First-principles data

Q: What does HSE06-D3(BJ)//r2SCAN+rVV10 with a ωB97M-V cluster correction give for the etch step (*O)2Si(OH)2 + H2O(g) + H2O(g) → (*O)Si(OH)3 + *OH + H2O(g) (H2O breaking the Si-O back bond, with a second H2O as the proton's relay; once the site has reacted with 1 H2O) on α-cristobalite SiO2(101) surface with 4.9 NH2 groups per nm² (1.63 nm² cell) (remark: not checked against measurements; the surface is metastable, as it has a lower form)?
A: The total binding energy of the two coadsorbed reactants relative to the free molecules and surface (negative if bound) is -1.04 eV, the E_rxn (non-interacting products minus non-interacting reactants) is 0.13 eV and the reaction energy ΔEr (free reactants to adsorbed products, desorption excluded) is -0.56 eV.